At the DFT-r2SCAN level, monoclinic KRbMgZn2Se4 (Cm, monoclinic) shows a theoretical band-gap energy of 2.51 eV.
At the rSCAN level, rhombohedral ordered SrS0.5Se0.5 (R-3m, rhombohedral) shows a theoretical band-gap energy of 2.71 eV.
At the AM05 level, tetragonal CaCu2O4 (I4_1/a, tetragonal) shows a theoretical band-gap energy of 0.55 eV.
According to DFT-HSE06, Rb2CdZn2O4 (C2/m) has a theoretical band-gap energy of 2.51 eV.